DFT results

AlScTeO₆ (P-31c, trigonal) by DFT-r2SCAN -> scandium phonon band centre 256 cm^-1, aluminum phonon band centre 425 cm^-1, tellurium phonon band centre 268 cm^-1, oxygen phonon band centre 494 cm^-1